{"compound": "InCaClBr₂", "space_group": "Cmcm", "system": "neutral Cl-site vacancy (VCl), 30-atom cell, from the pure elements", "method": "DFT (r2SCAN)", "remark": "doubtful: it includes the strain energy of another functional's geometry", "defect formation enthalpy ΔH_f [eV]": 4.09}
{"compound": "Mo₄V₃", "space_group": "R-3", "system": "neutral vanadium-site vacancy (v_V), 28-atom cell, Mo-rich", "method": "PET-MAD-S 1.6 (machine-learned potential)", "defect formation enthalpy ΔH_f [eV]": 3.62}
{"compound": "MgZrNb2O8", "space_group": "C2", "system": "neutral Mg-on-Nb antisite (site 2 of 2), 24-atom cell, from the pure elements", "method": "SevenNet-0 (machine-learned potential)", "defect formation enthalpy ΔH_f [eV]": 7.16}
{"compound": "CsLiMgS2", "space_group": "I-4m2", "system": "neutral Cs interstitial, 25-atom cell, from the pure elements", "method": "optPBE-vdW", "remark": "doubtful: it includes the strain energy of another functional's geometry", "defect formation enthalpy ΔH_f [eV]": 3.79}
{"compound": "CuYAs₂", "space_group": "C2/m", "system": "neutral interstitial O atom (Oᵢ), 32-atom cell, from the pure elements", "method": "DFT-PBEsol", "defect formation enthalpy ΔH_f [eV]": -1.72}
{"compound": "germanium monotelluride", "system": "neutral Ge-on-Te antisite defect (GeTe) in a sheet, 32-atom cell, Te-rich", "method": "PET-OMAD-S (machine-learned potential)", "defect formation enthalpy ΔH_f [eV]": 1.27}
{"compound": "Sn₄GeSi₇", "space_group": "Cm", "system": "neutral Sn-site vacancy (VSn) (site 4 of 4), 36-atom cell, from the pure elements", "method": "r²SCAN+SOC", "remark": "doubtful: it includes the strain energy of another functional's geometry", "defect formation enthalpy ΔH_f [eV]": 0.86}
{"compound": "Pt₃Ru₄", "space_group": "I4/mmm", "system": "neutral Ru-site vacancy (VRu) (site 2 of 2), 35-atom cell, Ru-rich", "method": "DFT (r2SCAN)", "defect formation enthalpy ΔH_f [eV]": 2.23}